- ε-NiIn (space group P6/mmm), at 300 K: r²SCAN (remark: metallic, and in good metals electrons carry most of the heat; the lattice part leaves out scattering by electrons, so may be too high) electronic thermal conductivity from the Wiedemann–Franz law at 300 K 89 W/m·K, phononic part of the thermal conductivity for heat flow along the crystallographic a axis 5.2 W/m·K, lattice thermal conductivity along the b axis 5.2 W/m·K, LTC along the c-axis 6.4 W/m·K
- RuB (space group P-6m2, no. 187), absolute temperature 300 K: r²SCAN (remark: metallic, and in good metals electrons carry most of the heat; the lattice part leaves out scattering by electrons, so may be too high) electronic thermal conductivity from the Wiedemann–Franz law at 300 K 110 W/m·K, lattice thermal conductivity κL 80 W/m·K, isotopically pure κph 130 W/m·K, κL at 100 nm grain size 43 W/m·K, lattice component of thermal diffusivity 26 mm²/s, volumetric heat capacity at constant volume 3.05 MJ/(m³ K), heat-capacity-weighted anharmonic phonon linewidth as a percentage of frequency 0.31
- ScIn2S4 (space group Imma), at 300 K: r²SCAN (remark: metallic, and in good metals electrons carry most of the heat; the lattice part leaves out scattering by electrons, so may be too high) electronic thermal conductivity from the Wiedemann–Franz law at 300 K 4.5 W/m·K, lattice thermal conductivity κL 1.6 W/m·K, isotopically pure κph 1.6 W/m·K, κL at 100 nm grain size 1.3 W/m·K, lattice component of thermal diffusivity 0.95 mm²/s, volumetric heat capacity at constant volume 1.65 MJ/(m³ K), heat-capacity-weighted anharmonic phonon linewidth as a percentage of frequency 4.3
- beta-Nb2C, absolute temperature 300 K: r²SCAN (remark: metallic, and in good metals electrons carry most of the heat; the lattice part leaves out scattering by electrons, so may be too high) electronic thermal conductivity from the Wiedemann–Franz law at 300 K 20 W/m·K, phononic part of the thermal conductivity for heat flow along the crystallographic a axis 45 W/m·K, lattice thermal conductivity along the b axis 45 W/m·K, LTC along the c-axis 48 W/m·K [measured: Nb2C (hcp, P63/mmc): thermal conductivity 17 W/(m K) (296 K)]
- Ta2Te3 (space group C2/m), at 300 K: r²SCAN+rVV10 (remark: metallic, and in good metals electrons carry most of the heat; the lattice part leaves out scattering by electrons, so may be too high) r²SCAN Wiedemann-Franz electronic thermal conductivity κel at 300 K 3.4 W/m·K, a-axis κph within one 100 nm crystallite 0.43 W/m·K, lattice contribution to the thermal conductivity along b within one grain of size 100 nm 5.2 W/m·K, c-axis κph within one 100 nm crystallite 1.9 W/m·K
- Mn5Si3-type Zr5Si3 (space group P63/mcm), at 300 K: r²SCAN (remark: metallic, and in good metals electrons carry most of the heat; the lattice part leaves out scattering by electrons, so may be too high) electronic thermal conductivity from the Wiedemann–Franz law at 300 K 19 W/m·K, phononic part of the thermal conductivity for heat flow along the crystallographic a axis 12 W/m·K, lattice thermal conductivity along the b axis 12 W/m·K, LTC along the c-axis 17 W/m·K [measured: thermal conductivity 12.1 W/(m K) (293 K), thermal conductivity 12.142 W/(m K) (293 K)]
- Pd5B2 (space group C2/c), at 300 K: r²SCAN (remark: metallic, and in good metals electrons carry most of the heat; the lattice part leaves out scattering by electrons, so may be too high) electronic thermal conductivity from the Wiedemann–Franz law at 300 K 38 W/m·K, phononic part of the thermal conductivity for heat flow along the crystallographic a axis 2.4 W/m·K, lattice thermal conductivity along the b axis 2.4 W/m·K, LTC along the c-axis 3.5 W/m·K
- Mo3B2 (space group P4/mbm, no. 127), absolute temperature 300 K: r²SCAN (remark: metallic, and in good metals electrons carry most of the heat; the lattice part leaves out scattering by electrons, so may be too high) electronic thermal conductivity from the Wiedemann–Franz law at 300 K 34 W/m·K, phononic part of the thermal conductivity for heat flow along the crystallographic a axis 30 W/m·K, lattice thermal conductivity along the b axis 30 W/m·K, LTC along the c-axis 35 W/m·K